Computed values

crystal  system  functional  remark  result
(2×1)-reconstructed Si(100) with OH/H-capped dimers (one of each per dimer), every OH on the same side of the row  etch step (*Si)2(*SiH)Si(OH) + HF(g) + HF(g) → (*Si)2(*SiH)SiF + HF(g) + H2O(g) (HF replacing OH, with a second HF as the proton's relay), 1.18 nm² supercell  r2SCAN+rVV10  this method missed its lab check on barriers; a barrierless path may exist; a higher saddle may lie on the way; the saddle covers only a later part of the step; the surface is metastable, as it has a lower form  reaction barrier with respect to the adsorbed reactant 0.76 eV; overall activation barrier including product desorption (maximum energy increase from any state to a subsequent one) 1.14 eV
α-cristobalite SiO2(101) with 4.9 single silanols per nm²  reaction O-H* + SbBr3 → O-SbBr2* + HBr (first ligand exchange), 1.63 nm² cell  rev-vdW-DF2//r2SCAN+rVV10  r2SCAN+rVV10 missed its lab check on barriers; a higher saddle may lie on the way  activation energy with respect to the adsorbed reactant 0.80 eV; E_TS relative to separated reactants 0.17 eV; backward barrier from the adsorbed products 0.30 eV; effective energy barrier including the desorption step (largest climb from any state to any later state) 1.03 eV
β-Si₃N₄(0001) passivated by 6.0 NH₂ and 6.0 NH per nm²  etch step (*N)2(*NH)Si(NH2) + HF(g) + MeOH(g) → (*N)2(*NH)SiF + CH3OH(g) + NH3(g) (HF replacing NH2, with MeOH as the proton's relay), 1.50 nm² supercell  ωB97M-V//r2SCAN+rVV10 with a CCSD(T) cluster correction  r2SCAN+rVV10 missed its lab check on barriers; other bonds change too  reaction barrier with respect to the adsorbed reactant 1.05 eV
slab of Ge(111) whose top-layer atoms are each capped with one H  etch step (*Ge)SiF3 + HF(g) + H2O(g) → *GeH + H2O(g) + SiF4(g) (HF breaking the last Si-Ge back bond, with H2O as the proton's relay), cell area 1.25 nm²  rev-vdW-DF2//r2SCAN+rVV10  r2SCAN+rVV10 missed its lab check on barriers; other bonds change too  reaction barrier measured from the adsorbed initial state 1.04 eV; TS energy relative to isolated reactants 0.29 eV; backward barrier from the surface-bound products 1.59 eV